Computed values

Task: estimate the r²SCAN result for a neutral vacancy on the C sublattice (4-fold site) in NbSiC2 (P63mc) (32-atom cell, from the pure elements).
Answer: defect formation energy 0.5 eV

Q: What does PET-OMat-S (machine-learned potential) give for a neutral S-on-Se antisite (site 2 of 3) in In4Se3S (P3m1) (32-atom cell, from the pure elements) (remark: doubtful: it includes the strain energy of another functional's geometry)?
A: The defect formation energy is -0.1 eV.

Q: What does GGA-PBE give for neutral Ge on the Si site in Ge2SiN4 (I-42d) (28-atom cell, from the pure elements)?
A: The defect formation energy is 2.4 eV.

Q: What does GGA-PBEsol give for a neutral vacancy on the Ge sublattice (site 5 of 5) in Pb2Ge5Si5 (P3m1) (36-atom cell, from the pure elements)?
A: The defect formation energy is 2.2 eV.

Q: What does PET-OMat-S (machine-learned potential) give for a neutral Ni vacancy (site 2 of 2) in Ni3Fe (I4/mmm) (32-atom cell, Ni-rich)?
A: The defect formation energy is 1.8 eV.

Task: estimate the r2SCAN+rVV10 result for a neutral Bi vacancy in SnBiSbTe4 (C2/m) (42-atom cell, from the pure elements) (remark: doubtful: it includes the strain energy of another functional's geometry).
Answer: defect formation energy 2.3 eV

Q: What does DFT-LDA give for a neutral vacancy on the S sublattice in WSTe (P-6m2) (24-atom cell, from the pure elements) (remark: doubtful: it includes the strain energy of another functional's geometry)?
A: The defect formation energy is 4.1 eV.

Task: estimate the revTPSS result for a neutral Hf vacancy in HfSTe (P3m1) (27-atom cell, from the pure elements) (remark: doubtful: it includes the strain energy of another functional's geometry).
Answer: defect formation energy 4.5 eV

Task: estimate the GGA-PBE result for a neutral Si vacancy (site 2 of 2) in InSi2TaO8 (I-4m2) (36-atom cell, from the pure elements).
Answer: defect formation energy 13.9 eV

Q: What does GGA-PBEsol give for a neutral vacancy on the O sublattice (site 5 of 6) in MgZnO2 (P3m1) (36-atom cell, from the pure elements)?
A: The defect formation energy is 5.4 eV.

Q: What does BLYP+D3(BJ) give for a neutral vacancy on the S sublattice in stannite CZGeS (32-atom cell, from the pure elements) (remark: doubtful: it includes the strain energy of another functional's geometry)?
A: The defect formation energy is 2.7 eV.

Task: estimate the GGA-PBE result for neutral interstitial W in WMoSTe3 (P3m1) (24-atom cell, from the pure elements) (remark: doubtful: it includes the strain energy of another functional's geometry).
Answer: defect formation energy 4.7 eV

Task: estimate the PBE+D3 result for a neutral vacancy on the S sublattice in anhydrite (anhydrous calcium sulfate) (Cmcm) (36-atom cell, from the pure elements) (remark: doubtful: it includes the strain energy of another functional's geometry).
Answer: defect formation energy 13.5 eV

Task: estimate the AM05 result for neutral interstitial Re in Re3MoO12 (P4/mmm) (32-atom cell, from the pure elements) (remark: doubtful: it includes the strain energy of another functional's geometry).
Answer: defect formation energy 3.6 eV

Q: What does MACE-MPA-0 (machine-learned potential) give for a neutral vacancy on the O sublattice (6-fold site) in strontium gallium tantalate (I4/m) (30-atom cell, from the pure elements)?
A: The defect formation energy is 6.0 eV.

Task: estimate the GGA-PBE result for neutral Li on the Fe site in LiFeP (P4/nmm) (24-atom cell, from the pure elements).
Answer: defect formation energy 0.7 eV